DFT results

1. Pu2TaRh9 (space group P-3m1): PBEsol volume 14.9 Å³ per atom
2. (010)-oriented BaCu2Te2 surface (space group Pnma), 4.4 Å thick layer: HSE06 electron affinity 2.32 eV
3. Mg6LaCu2 (space group P4/mmm), Au-on-Mg substitution (Au(Mg)) (site 2 of 3), 1-in-24 replacement: BLYP (remark: doubtful: it includes the strain energy of another functional's geometry) substitution energy -1.43 eV
4. (11-20)-oriented NaLiO2 surface (space group P63/mmc), 8.2 Å thick layer: r²SCAN electron affinity 1.73 eV
5. MgCdZnO3 (space group P2/m), neutral vacancy on the O sublattice (V(O)) (next to 2 Cd and 4 Mg), 24-atom host supercell, chemical potentials taken from the elemental phases: r²SCAN formation energy 4.54 eV
6. Au5Ag (space group P-62m), (10-10) surface, 17.2 Å film: PBEsol surface energy 1.23 J/m²
7. MgNi2Si2 (space group I4/mmm): HSE12s density of states within about 0.2 eV of the Fermi level 0.390 states/eV per atom
8. ZrNi4Ga (space group F-43m), neutral vacancy on the Zr sublattice (V(Zr)), 24-atom host supercell, chemical potentials taken from the elemental phases: PET-MAD-S 1.6 (machine-learned potential) formation energy 3.57 eV
9. SrNbO3 (space group R-3c), neutral Nb vacancy, 40-atom cell, from the pure elements: r²SCAN+rVV10 (remark: doubtful: it includes the strain energy of another functional's geometry) formation energy 2.00 eV
10. (11-20)-oriented Al4AsSb3 surface (space group P3m1), 6.4 Å thick layer: HSE06 ionization potential 5.51 eV
11. U3As4 (space group I-43d), Hf substituting for U, 1 in 12: PBEsol density of states within about 0.4 eV of the Fermi level 1.951 states/eV per atom, spin polarisation near the Fermi level 73.94 %, net spin moment of the cell 21.62 μB, largest spin moment on one atom 1.738 μB
12. Ni6Cu2SnPb11 (space group Pm): LDA density of states within about 0.4 eV of the Fermi level 0.531 states/eV per atom
13. TaMo3Se7Te (space group P1): HSE06+D3(BJ) density of states within about 0.4 eV of the Fermi level 0.257 states/eV per atom
14. Ta2CrFe2Ru (space group C2/m): LDA net magnetic moment 0.14 μB per atom
15. Ti2NiAs (space group P21/m), (010) surface, 3.6 Å film: PBEsol surface energy 2.06 J/m²
16. Y6Ge2Se3S (space group P-1), neutral vacancy on the Y sublattice (V(Y)) (next to 2 Ge, 1 S and 3 Se), 36-atom host supercell, chemical potentials taken from the elemental phases: r²SCAN (remark: doubtful) formation energy 3.13 eV